At the optB88-vdW//rev-vdW-DF2 level, N2H4* → NH2NH* + H* on EtCp-precovered Ru(10-15) (1.8 EtCp/nm²) (A = 1.69 nm²) (remark: the same calculation in rev-vdW-DF2 missed its lab check on clean surfaces' barriers) shows an activation barrier from the adsorbed reactant of 0.68 eV and a reverse activation barrier from the separately adsorbed products of 1.49 eV. At the optB88-vdW//rev-vdW-DF2 level, AlFI2* → AlI2* + F* on the Al-terminated NiAl(100) surface (remark: the same calculation in rev-vdW-DF2 missed its lab check) shows an activation barrier from the adsorbed reactant of 0.43 eV and an energy of the transition state relative to the gas-phase reactant of -2.62 eV.